First-principles data

In the lab, bulk CeO2 (Fm-3m) shows a band gap of 3.2 eV (approximate value). r2SCAN-L predicts that a (111)-oriented cubic ceria surface (12.5-Å-thick slab) has a calculated band gap E_g of 1.91 eV.
HSE06 predicts that Mg3Y3Hg3Tl2In (space group Imm2, No. 44) has a calculated band gap E_g of 0.00 eV.
HSE06 predicts that Nb2CN (space group P3m1, No. 156) has a calculated band gap E_g of 0.00 eV.
HSE06 predicts that YScRhPt (space group P4mm, No. 99) has a calculated band gap E_g of 0.00 eV.
WC gives the (110) surface of RuCo2Ni2Al5 (space group P4mm) (4.1 Å film) a calculated band gap E_g of 0.00 eV.
HSE06 gives a (100)-oriented Cd2SnGeAs4 surface (space group I-4, No. 82) (6.0-Å-thick slab) a calculated band gap E_g of 1.28 eV.
HSE06 predicts that YPt2Ge (space group P63/mmc, No. 194) has a calculated band gap E_g of 0.00 eV.
HSE06 gives the (010) surface of SrCa5S6 (space group C2/m) (6.0 Å film) a calculated band gap E_g of 2.26 eV.
r2SCAN+SOC gives the (10-11) surface of WPd4 (space group R-3m) (9.5 Å film) a calculated band gap E_g of 0.00 eV.
HSE06 gives a (010)-oriented Mn6Co5Ga surface (space group Cmmm, No. 65) (12.0-Å-thick slab) a calculated band gap E_g of 0.00 eV.
HSE06 predicts that a (11-20)-oriented AcTlSe2 surface (space group R-3m, No. 166) (9.0-Å-thick slab) has a calculated band gap E_g of 2.48 eV.
HSE06 gives a (010)-oriented V9Ir surface (space group C2/m, No. 12) (4.2-Å-thick slab) a calculated band gap E_g of 0.00 eV.
HISS predicts that a sheet of TaMoS3Se (space group Cm, No. 8) (layer count 2) has a calculated band gap E_g of 0.00 eV.
BLYP gives the (001) surface of RbReO4 (space group I41/a) (16.2 Å film) a calculated band gap E_g of 4.44 eV.
vdW-DF-cx gives LaOH (space group F-43m, No. 216) a calculated band gap E_g of 3.49 eV.
HISS gives Ta2V (space group P4/mmm, No. 123) a calculated band gap E_g of 0.00 eV.
HSE12s predicts that the (10-10) surface of Ti6In2N (space group P-3m1) (10.2 Å film) has a calculated band gap E_g of 0.00 eV.
HSE06 predicts that a (001)-oriented TaNi4P2 surface (space group P42/mnm, No. 136) (8.7-Å-thick slab) has a calculated band gap E_g of 0.00 eV.
r2SCAN predicts that a (100)-oriented Ba2Au2Sn surface (space group Immm, No. 71) (7.1-Å-thick slab) has a calculated band gap E_g of 0.00 eV.
HISS gives the (010) surface of ScAgF4 (space group P21/c) (10.3 Å film) a calculated band gap E_g of 5.10 eV.
HSE03 predicts that sodium gallate (space group Pna21, No. 33) has a calculated band gap E_g of 4.40 eV.
HSE06 predicts that a (100) film of CaMgBi (~9 Å thick, indexed on the ordered crystal's axes, outermost Ca replaced by Ba) has a calculated band gap E_g of 0.00 eV.
EV93 gives Cs2MnBr6 (space group Fm-3m) a calculated band gap E_g of 0.83 eV.
PBEsol gives a (001)-oriented YMoN3 surface (space group C2/c, No. 15) (8.6-Å-thick slab) a calculated band gap E_g of 1.40 eV.
PBEsol predicts that a (100)-oriented W2Mo8Cr surface (space group C2/m, No. 12) (7.6-Å-thick slab) has a calculated band gap E_g of 0.00 eV.
HSE06 predicts that MgCd4SeTe4 (space group Cm) has a calculated band gap E_g of 1.70 eV.
HSE06 gives a sheet of Zr2TiMoSe8 (space group C2/m, No. 12) (layer count 2) a calculated band gap E_g of 0.00 eV.
HSE06 gives a (110)-oriented RuCrP2 surface (space group Pmc21, No. 26) (8.1-Å-thick slab) a calculated band gap E_g of 0.00 eV.
r2SCAN+D3(BJ)-ATM predicts that Mg3Pt2PdGa3 (space group P-62m, No. 189) has a calculated band gap E_g of 0.00 eV.
HSE06 predicts that the (010) surface of SnSi3 (space group Imm2) (19.8 Å film, hydrogen-capped) has a calculated band gap E_g of 0.80 eV.
HSE06 gives the (110) surface of HfIrSn (space group F-43m) (11.1 Å film) a calculated band gap E_g of 0.00 eV.
HSE06 predicts that Zr3Co3ZnHg2 (space group Amm2, No. 38) has a calculated band gap E_g of 0.00 eV.